Computed values

At the r2SCAN+rVV10 level, H2 adsorbed on methylated amorphous SiO2 (a model of SiOCH), with 2.8 Si-CH3 and 1.4 OH per nm², carrying the product of O-H* + RuCp2 → O-Ru(C5H5)* + CpH (1.45 nm² supercell) (remark: not checked against measurements; one patch of a glass that a learned potential made; the slab may have a lower form) shows a molecular adsorption energy (negative if bound) of -0.50 eV.
At the rev-vdW-DF2//r2SCAN+rVV10 level, (2,4-dimethylpentadienyl)(ethylcyclopentadienyl)ruthenium adsorbed on a full inhibitor layer of pyridine (bound by pyridine → C5H4N* + ½ H2; 4.5 per nm²), less one molecule per cell, on clean (100)-oriented TiN surface (1.78 nm² supercell) (remark: not checked against measurements; its electronic state is in doubt) shows a molecular adsorption energy (negative if bound) of -0.60 eV.
According to r2SCAN+rVV10, MoO2Cl2 adsorbed on a full inhibitor layer of butylphosphonic acid (bound by BuPO3H2 → PC4H10O3* + ½ H2; 5.7 per nm²) on pristine Ru(0001) (1.57 nm² supercell) (remark: not checked against measurements; the adsorbed precursor is ionized, so this holds only at about one per cell; the reference layer relaxed to a lower form) has a molecular adsorption energy (negative if bound) of -0.83 eV.
At the optB88-vdW//r2SCAN+rVV10 level, tetrakis(ethylmethylamido)hafnium adsorbed on a full inhibitor layer of (dimethylamino)trimethylsilane (bound by SiMe3(NMe2) → SiC5H14N* + ½ H2; 2.0 per nm²) on pristine W(110) (1.48 nm² supercell) (remark: not checked against measurements; its electronic state is in doubt) shows a molecular adsorption energy (negative if bound) of -1.04 eV.